First-principles data

compound & symmetry & theory & bulk modulus B [GPa] & measured \\
\hline
ordered Mg2Sc3Hf0.5Zr0.5 & I4/mmm, tetragonal & r²SCAN & 57 & - \\
Ca2InLaSe4 & P2/m, monoclinic & MACE-MPA-0+D3(BJ) (machine-learned potential) & 40 & - \\
Pd3Ti4V & P4/mmm, tetragonal & PBEsol & 167 & - \\
Mo8Ru & I4/mmm & PBEsol & 283 & - \\
Rb2AsOF5 & I4mm & HSE06 & 18 & - \\
CsFeH6MgRb & P3m1, trigonal & AM05 & 22 & - \\
Fe2Zn20Zr & Fd-3m, cubic & SevenNet-0 (machine-learned potential) & 99 & - \\
barium diselenite (BaSe2O5) & C2/c, monoclinic & SevenNet-l3i5+D3(BJ) (machine-learned potential) & 25 & - \\
Ba3Al2GeSi & Imm2 & PBEsol & 36 & - \\
CoCr3Te8 & C2/m, monoclinic & rVV10 & 41 & - \\
Ag7Al2AuSb & Cm, monoclinic & PET-OMAD-S (machine-learned potential) & 102 & - \\
Au5CuMg4 & P4/mmm, tetragonal & HSE06 & 93 & - \\
CuHf5Rh4 & P4/mmm, tetragonal & PBEsol & 181 & - \\
C2Nb4SnZn & P-6m2, hexagonal & PET-MAD-S 1.6 (machine-learned potential) & 144 & - \\
Cd2Sn2P3As & C2 & r²SCAN & 63 & - \\
Bi3Cu4Ge2Hf4SbSi2 & Fmm2, orthorhombic & PET-OMat-S (machine-learned potential) & 89 & - \\
La8Bi2As3PTe2 & C2/m & HSE06 & 64 & - \\
MgNiPd3Pt4 & Fmm2, orthorhombic & MACE-MPA-0 (machine-learned potential) & 179 & - \\
magnesium sulfide (MgS) & I-43m, cubic & HSE06 & 44 & MgS (Fm-3m): bulk modulus 78.9 GPa \\
CoNi2Pd & P4/mmm, tetragonal & PET-OMat-S (machine-learned potential) & 189 & - \\
CoMo2Ni2Si4 & P-3m1, trigonal & PBEsol & 194 & - \\
CdPb2SnTe4 & R3m, rhombohedral & PBEsol & 48 & - \\
GaAl7P7As & Cm & PET-OMAD-S (machine-learned potential) & 80 & - \\
PtTa & Cmcm, orthorhombic & PET-MAD-S 1.6 (machine-learned potential) & 250 & - \\